{"formula": "CH3C(O)NC adsorbate on Ru(10-15)", "xc": "rev-vdW-DF2", "d_min(C–Ru), adsorbate C to surface Ru [Å]": 2.06, "d_min(N–Ru), adsorbate N to surface Ru [Å]": 2.29, "d_min(O–Ru), adsorbate O to surface Ru [Å]": 2.10, "max. C-N bond length (adsorbate) [Å]": 1.40, "C–C bond distance in the adsorbate [Å]": 1.49, "carbon–hydrogen bond length in the adsorbate [Å]": 1.10}